Calculated properties

formula	case	functional	remark	result
cleavage of the Si–O bond by aqueous OH⁻ in the Si(OH)<sub>3</sub>-OSi(OH)<sub>3</sub> cluster model of SiO<sub>2</sub>	no further explicit waters, etchant at 1 mol/L, associative path	LC-ωPBE-D3(BJ)/SMD//B3LYP-D4	this method missed its lab check; the change with temperature is unreliable; with so few waters the separated reactants lie too high, so the etchant seems too reactive	base-10 logarithm of the per-bond Eyring rate in s⁻¹ at 80 °C and an etchant concentration of 1 mol L⁻¹ 7.3
water attack on the SiN_x model cluster Si(NH<sub>2</sub>)<sub>3</sub>-NHSi(NH<sub>2</sub>)<sub>3</sub> in the aqueous phase with rupture of the Si–N bond	pure water, 3 explicit water molecules added, via the associative pathway	r²SCAN-D4/SMD//B3LYP-D4	this method missed its lab check; the change with temperature is unreliable; ωB97M-V's Si-N barriers are far below those from measured etch rates	common logarithm of the transition-state theory (TST) rate per bond per second in pure water at 80 °C 2.5; common logarithm of the transition-state theory (TST) rate per bond per second in pure water at 160 °C 2.7
the aqueous oxidation of the Ge-Si bond of GeH2(SiH3)-SiH3 (a cluster model of SiGe) by H2SO5	3 further explicit waters, etchant at 1 mol/L, its parts already together, one-step oxidation	ωB97M-V/C-PCM//B3LYP-D4	this method missed its lab check; the change with temperature is unreliable; ωB97M-V's barriers for Ge and SiGe are far above those from measured etch rates	base-10 logarithm of the per-bond Eyring rate in s⁻¹ at 80 °C and a pre-associated etchant concentration of 1 mol L⁻¹ -9.5; base-10 logarithm of the per-bond Eyring rate in s⁻¹ at 130 °C and a pre-associated etchant concentration of 1 mol L⁻¹ -7.8
the aqueous oxidation of the Si-Si bond of Si(GeH3)2(OH)-SiH3 (a cluster model of SiGe) by peracetic acid	3 further explicit waters, etchant at 1 mol/L, multistep oxidation	r²SCAN-D4/SMD//B3LYP-D4	this method missed its lab check; the change with temperature is unreliable	base-10 logarithm of the per-bond Eyring rate in s⁻¹ at 80 °C and an etchant concentration of 1 mol L⁻¹ 1.4